Calculated properties

When Zn(IO3)(OH) (Cc) is calculated with r²SCAN+rVV10 shifted to the HSE06 gap, the direct absorption onset at α = 1 μm⁻¹ is 5.22 eV, the calculated blueshift of the absorption onset from the bandgap is 0.25 eV, the direct absorption onset at α = 10 μm⁻¹ is 5.36 eV, the optical absorption coefficient for vertical transitions at a wavelength of 589 nm is 0.00 per μm and the η_max of an ideal 0.5 μm thick solar cell (direct transitions only) is 0.0 %. We ran r²SCAN+rVV10 shifted to the HSE06 gap on Cs1 Li1 Mg1 S2 (I-4m2) and found that its direct absorption onset at α = 1 μm⁻¹ is 4.80 eV, its calculated blueshift of the absorption onset from the bandgap is 0.48 eV, its direct absorption onset at α = 10 μm⁻¹ is 5.56 eV, its optical absorption coefficient for vertical transitions at a wavelength of 589 nm is 0.00 per μm and its η_max of an ideal 0.5 μm thick solar cell (direct transitions only) is 0.0 %. When Be2 Cl8 Cs1 V1 (R-3) is calculated with r²SCAN+U+rVV10 shifted to the HSE06 gap, the direct absorption onset at α = 1 μm⁻¹ is 2.80 eV, the calculated blueshift of the absorption onset from the bandgap is 0.07 eV, the direct absorption onset at α = 10 μm⁻¹ is 4.41 eV, the optical absorption coefficient for vertical transitions at a wavelength of 589 nm is 0.00 per μm and the η_max of an ideal 0.5 μm thick solar cell (direct transitions only) is 6.5 %. We ran r²SCAN shifted to the HSE06 gap on ordered Rb0.5Na0.5GaH4 (R-3) and found that its direct absorption onset at α = 1 μm⁻¹ is 6.57 eV, its calculated blueshift of the absorption onset from the bandgap is 0.27 eV, its direct absorption onset at α = 10 μm⁻¹ is 6.67 eV, its optical absorption coefficient for vertical transitions at a wavelength of 589 nm is 0.00 per μm and its η_max of an ideal 0.5 μm thick solar cell (direct transitions only) is 0.0 %.